Crystal	Symmetry	System	Method	Remark	Work function Φ [eV]
Ti2HgSn	Pmmm	(110) surface, 4.8 Å film	PBE	-	4.21
hexagonal Ag$_2$Ba$_2$CS (11-20) surface	P-6m2	4.3 Å slab	PBEsol	-	2.60
cubic Li-In compound Li$_3$In (110) surface	Fm-3m	7.0 Å slab	PBE	-	3.44
monoclinic PbK$_2$SiTe$_4$ (010) surface	C2/m	10.5 Å slab	r²SCAN	-	4.07
hexagonal titanium sulfide TiS (11-20) surface	P-6m2	4.9 Å slab	PBE	-	3.88
rhombohedral Ni-Cu-Al compound NiCu$_2$Al$_4$ (11-20) surface	R3m	5.5 Å slab	PBE	-	4.29
Na3As-type Na$_3$Sb (10-10) surface	-	9.3 Å slab	r²SCAN	-	3.18
orthorhombic hafnium titanium silicide HfTiSi$_2$ (100) surface	Pmn2$_1$	3.7 Å slab	PBEsol	-	4.21
WSTe	P63mc	sheet, 3 layers	r2SCAN+rVV10	doubtful	3.13
Pt-Ni-Cu compound Pt$_2$Ni$_3$Cu	-	(001)-oriented film, ~12 Å slab cut parallel to {101} of the tetragonal parent structure, with Ir occupying the outermost Ni sites	LDA	-	5.86
monoclinic tungsten molybdenum silicide WMoSi$_4$ (100) surface	C2/m	11.7 Å slab	PBE	-	4.53
AlCu	P4/mmm	(110) surface, 7.9 Å film	r²SCAN	-	4.60
trigonal Ru-Ir compound Ru$_2$Ir (0001) surface	P-3m1	6.6 Å slab	optB88-vdW	-	5.35
Cu2SnS3	Cc	(010) surface, 11.4 Å film	PBEsol	-	5.00
trigonal ZrSiC$_2$ (11-20) surface	P3m1	8.3 Å slab	LDA	-	4.25
orthorhombic Pt-Ni-Al compound PtNiAl$_2$ (100) surface	Pmn2$_1$	6.2 Å slab	PBEsol	-	4.76
orthorhombic KCO$_2$ (010) surface	Pbam	5.5 Å slab	PBEsol	-	3.75
Ta	-	(111)-oriented film, ≈10 Å thick, Ta → Ti substitution at the outermost Ta sites	PBE	-	3.36
AlFe$_2$B$_2$ MAB phase (100) surface	-	8.7 Å slab	r²SCAN	doubtful	4.70
tetragonal In$_5$P$_4$Sb (100) surface	I-4m2	6.4 Å slab	PBEsol	doubtful	4.65
KHg2	-	(110) film, about 9 Å thick, with Ag for the outermost Hg	WC	-	2.95
trigonal Nb$_2$Ta$_2$BC (10-10) surface	P-3m1	5.4 Å slab	LDA	-	4.09
Ni3In2Sb2	-	(001) film, about 10 Å thick (on the ordered crystal's own axes)	PBE	-	4.45
rhombohedral GaTlSeTe	R3m	2D sheet, 3-layer stack	PBE+D3(BJ)	doubtful	4.55